DFT results

Calculations on the neutral Ni vacancy (VNi) in half-Heusler LuNiSb in F-43m, no. 216 (24-atom simulation cell, with respect to the elemental phases) with AM05 yield a defect formation energy of 0.78 eV.

With WC, we obtain for neutral Y on the Au site (YAu) in AuSnY in P63mc, no. 186 (36-atom simulation cell, with respect to the elemental phases) (remark: doubtful: it includes the strain energy of another functional's geometry) a defect formation energy of 2.15 eV.

With SevenNet-0 (machine-learned potential), we obtain for the neutral F vacancy (VF) in AgF2H in R-3m, no. 166 (52-atom simulation cell, with respect to the elemental phases) a defect formation energy of 3.12 eV.

With PBEsol, we obtain for the neutral In vacancy (VIn) (site 4 of 4) in ordered InAs0.25Sb0.75 in R3m, no. 160 (32-atom simulation cell, with respect to the elemental phases) a defect formation energy of 2.31 eV.

Calculations on the neutral Si vacancy (VSi) in LaRu2Si2 in I4/mmm, no. 139 (25-atom simulation cell, with respect to the elemental phases) with rSCAN (remark: doubtful: it includes the strain energy of another functional's geometry) yield a defect formation energy of 4.62 eV.

Calculations on neutral Bi on the Te site (BiTe) in a sheet of Bi2SeTe2 (35-atom simulation cell, with respect to the elemental phases) with PBE yield a defect formation energy of 1.33 eV.

Calculations on the neutral Si vacancy (VSi) (site 9 of 9) in ordered Ge0.25Si0.75 in P3m1, no. 156 (Si-rich case, periodic cell with 36 atoms) with PBE (remark: doubtful: it includes the strain energy of another functional's geometry) yield a defect formation energy of 2.37 eV.

Calculations on a neutral interstitial Li atom (Li_{i}) in Hf3S2Se3Te in P3m1, no. 156 (36-atom simulation cell, with respect to the elemental phases) with rev-vdW-DF2 (remark: doubtful: it includes the strain energy of another functional's geometry) yield a defect formation energy of -1.35 eV.

With PBEsol, we obtain for a neutral As-on-Ni antisite in Ni2AsSb in P-6m2 (32-atom cell, from the pure elements) (remark: doubtful: it includes the strain energy of another functional's geometry) a defect formation energy of 1.51 eV.

Calculations on the neutral Ce vacancy (VCe) in NaCl-type AsCe (As-rich case, periodic cell with 32 atoms) with r2SCAN (remark: doubtful: it includes the strain energy of another functional's geometry) yield a defect formation energy of 1.69 eV.

Calculations on a neutral interstitial N atom (N_{i}) in face-centered cubic Ag (27-atom simulation cell, with respect to the elemental phases) with PBEsol (remark: doubtful) yield a defect formation energy of 3.06 eV.

With PET-OMat-S (machine-learned potential), we obtain for neutral Lu on the Ir site (LuIr) in AgBi2IrLu2 in R3m, no. 160 (24-atom simulation cell, with respect to the elemental phases) a defect formation energy of 3.68 eV.

Calculations on the neutral C vacancy (VC) (site 2 of 5) in C5Si in P3m1, no. 156 (biaxially strained by +0.75% in the (0001) plane ({111} in cubic notation), cell of 54 atoms, silicon-rich conditions) with PBEsol yield a defect formation energy of 0.58 eV.

Calculations on neutral Nb on the Ta site (NbTa) in NbO5Ta in C2/m, no. 12 (28-atom simulation cell, with respect to the elemental phases) with r2SCAN+rVV10 (remark: doubtful: it includes the strain energy of another functional's geometry) yield a defect formation energy of 0.63 eV.

Calculations on neutral Cr on the As site (CrAs) in AsCrLaS in P4/nmm, no. 129 (32-atom simulation cell, with respect to the elemental phases) with PBEsol yield a defect formation energy of 3.98 eV.

Calculations on the neutral Ge vacancy (VGe) (site 1 of 2) in ordered Sn0.5GeSi1.5N4 in Pm, no. 6 (28-atom simulation cell, with respect to the elemental phases) with r2SCAN (remark: doubtful: it includes the strain energy of another functional's geometry) yield a defect formation energy of 8.83 eV.

With r2SCAN, we obtain for the neutral Ga vacancy (VGa) (site 3 of 4) in a sheet of Ga4In2S5Se (36-atom simulation cell, with respect to the elemental phases) a defect formation energy of 3.09 eV.

With rev-vdW-DF2, we obtain for the neutral Se vacancy (VSe) (site 2 of 3) in MoSSe3Ta in P3m1, no. 156 (24-atom simulation cell, with respect to the elemental phases) (remark: doubtful: it includes the strain energy of another functional's geometry) a defect formation energy of 2.42 eV.

With LDA, we obtain for the neutral Ca vacancy (VCa) (3-fold site) in orthorhombic Ca2Si (Ca-rich case, periodic cell with 24 atoms) (remark: doubtful: it includes the strain energy of another functional's geometry) a defect formation energy of 2.92 eV.

With PBE, we obtain for a neutral P-on-Sb antisite in Al6PAs4Sb in P3m1 (48-atom cell, from the pure elements) a defect formation energy of -1.18 eV.

With PBE, we obtain for a neutral O interstitial (O_{i}) in ordered Mg0.5Cd0.5SnO3 in R3, no. 146 (40-atom simulation cell, with respect to the elemental phases) a defect formation energy of 1.76 eV.

With vdW-DF, we obtain for a neutral interstitial Li atom (Li_{i}) in AsAuO4 in C2/c, no. 15 (36-atom simulation cell, with respect to the elemental phases) (remark: doubtful: it includes the strain energy of another functional's geometry) a defect formation energy of -3.08 eV.

Calculations on a neutral interstitial H atom (H_{i}) in La5Sb3 in P63/mcm, no. 193 (La-rich case, periodic cell with 32 atoms) with PBEsol yield a defect formation energy of -1.00 eV.

Calculations on neutral Zn on the Mg site (ZnMg) in ordered Mg0.5Zn0.5Ag3 in P4/mmm, no. 123 (32-atom simulation cell, with respect to the elemental phases) with PBEsol yield a defect formation energy of 0.57 eV.

With PET-OMAD-S (machine-learned potential), we obtain for a neutral interstitial C atom (C_{i}) in rhombohedral Sb (32-atom simulation cell, with respect to the elemental phases) a defect formation energy of 3.64 eV.

With optB86b-vdW, we obtain for the neutral Si vacancy (VSi) (next to 6 Hf and 2 Si) in C49 HfSi2 in Cmcm, no. 63 (Hf-rich case, periodic cell with 30 atoms) (remark: doubtful: it includes the strain energy of another functional's geometry) a defect formation energy of 0.00 eV.

With PBEsol, we obtain for the neutral N vacancy (VN) (next to 1 In, 3 Sc and 2 Y) in InN4Sc2Y in I-4m2, no. 119 (32-atom simulation cell, with respect to the elemental phases) a defect formation energy of 3.04 eV.

Calculations on the neutral Ge vacancy (VGe) (next to 3 Ge and 1 Si) in ordered Ge2.5Si0.5C in P3m1, no. 156 (32-atom simulation cell, with respect to the elemental phases) with r2SCAN (remark: doubtful: it includes the strain energy of another functional's geometry) yield a defect formation energy of 0.20 eV.

Calculations on the neutral Ga vacancy (VGa) (site 2 of 2) in Ga2NbO8Sb in Cm, no. 8 (36-atom simulation cell, with respect to the elemental phases) with PBEsol yield a defect formation energy of 9.28 eV.

Calculations on the neutral Cd vacancy (VCd) in ordered Mg0.5Cd0.5F2 in Cmmm, no. 65 (24-atom supercell at +1.5% (010) epitaxial strain ({110} in tetragonal indexing), pure-element chemical potentials) with SevenNet-0 (machine-learned potential) yield a defect formation energy of 7.46 eV.

Calculations on a neutral S interstitial (S_{i}) in ordered Cd0.25Zn0.75S0.75Se0.25 in Cm, no. 8 (32-atom simulation cell, with respect to the elemental phases) with vdW-DF2 (remark: doubtful: it includes the strain energy of another functional's geometry) yield a defect formation energy of 3.21 eV.

Calculations on neutral Mo on the Ru site (MoRu) in MoRu in P-6m2, no. 187 (Mo-rich case, periodic cell with 36 atoms) with PBE yield a defect formation energy of 0.94 eV.